Compound & Space group & System & Method & Remark & Isotropic hyperfine coupling constant a$_{iso}$ for ¹¹⁵In [MHz] & Axial component of the ¹¹⁵In hyperfine tensor, (A∥ − a$_{iso}$)/2 [MHz] \\
\hline
bixbyite In$_{2}$O$_{3}$ & Ia$\bar{3}$, #206 & $\mathrm{V_{In}}$, charge +2, spin 3/2, on the In site with 6 O at a mean 2.19 Å, about C2 symmetry, nucleus: In with 6 O at 2.13 to 2.20 Å, 2.17 Å from the atom with the most spin, mean of 2 alike & DD-PBE0 on HSE06 geometries & a lower, rearranged state exists; the state is in doubt; the ground state is unsure; the isotropic part lacks core polarization & -39.2 & 0.32 \\
ZnGaInO$_{4}$ & P2/m, #10 & $\mathrm{N_{O}}$–$\mathrm{Zn_{Ga}}$ pair, Ga and Zn ordered in rows, charge +1, spin 1/2, on the O site with 2 Ga and 2 Zn at a mean 1.99 Å, about Cs symmetry, nucleus: In with 6 O at 2.11 to 2.21 Å, 2.97 Å from the atom with the most spin & PBEsol on HSE06 geometries & this charge is never the stable one; the isotropic part lacks core polarization & -38.5 & -0.62 \\